an O vacancy near the interface of amorphous HfO2 on amorphous In3GaZn2O8, 1.4 Å into the amorphous HfO2 from interface 2, total charge 0, reaction: the O vacancy + H2 → 2 H on its cations by r2SCAN (remark: one path at one site in one model; the H2 is bound to the site; the start is hardly a minimum; not checked against measurements) => formation energy of the initial state from the neutral site and gas-phase H2 1.04 eV
amorphous InGaZnO4 (cooled at 270 K/ps), O atom (bonded to 1 In and 2 Ga; 3.01 Å from the defect) at interstitial H (charge -1; as a hydroxyl; nearest metals Zn at 2.6 Å, In at 2.6 Å, In at 2.7 Å, Ga at 3.0 Å and In at 3.4 Å) by HSE06 on r2SCAN geometries (remark: such values missed their lab check; a learned potential made the glass; metals trap two of the electrons, and in HSE06 such forms are almost never as stable as charge +1) => ¹⁷O QCC (C_Q) 5.30 MHz